{"compound": "monoclinic Co3FeNi2P4", "space_group": "Pm, No. 6", "method": "PBE", "remark": "doubtful: the cell and its end members may not have kept one structure", "ΔH_mix relative to Co3Ni3P4 (Pmm2) and Co3Fe3P4 (Pmm2) [meV/atom]": -24.77}